(010) Sr2ZnNAs surface (space group P21/m), 8.0 Å thick film; PBEsol; electron affinity χ 2.73 eV
CaPd4In2, (100)-oriented slab, thickness ≈ 12 Å, indices referred to the ordered cell, Ba substituted for the outermost Ca; HSEsol; work function φ 3.29 eV
Ag3In2Sn2 (space group C2/m); PET-MAD-S 1.6 (machine-learned potential); bulk modulus K 57 GPa
Au2Ag7InSn2 (space group P3m1), neutral interstitial N atom, 48-atom host supercell, chemical potentials taken from the elemental phases; r²SCAN+SOC (remark: doubtful: it includes the strain energy of another functional's geometry); defect formation energy 1.83 eV
HfRh6Ge3P (space group P-6m2), substitutional As impurity at the Ge site, 1 out of 9; r²SCAN; density of states N(E) averaged over approximately EF ± 0.4 eV 0.454 states/eV per atom
Cs2Hg2Br2I3Cl (space group Pm); LDA (remark: doubtful: it includes the strain energy of another functional's geometry); energy of mixing ΔE_mix (reference states: CsHgBrI2 and CsHgBrCl2, both in space group P21/m) 4.233 meV per atom
SrCaSe2S2 (space group Pnc2); WC (remark: doubtful: it includes the strain energy of another functional's geometry); energy of mixing ΔE_mix (reference states: SrCaSe4 and SrCaS4, both in space group P4/nbm) 14.62 meV per atom
KBaSb (space group P63/mmc); PET-OMat-S (machine-learned potential); cell volume per atom 39.9 Å³/atom
ordered Ta2.5Nb0.5Rh (space group P-4m2); PBEsol; density of states N(E) averaged over approximately EF ± 0.4 eV 0.710 states/eV per atom
U4Si2Ge2O15N (space group P1); PBEsol; largest single-site spin moment (m_max) 1.548 μ_B
(010) laurionite-type BaHOCl surface, 11.9 Å thick film; TASK (remark: doubtful: the result may have an error that comes from the set-up or the analysis); computed electronic band gap 5.70 eV
(11-20) SrPtO3 surface (space group R-3), 5.5 Å thick film; HSE06 (remark: doubtful: it includes the strain energy of another functional's geometry); surface energy per unit area 1.25 J/m^2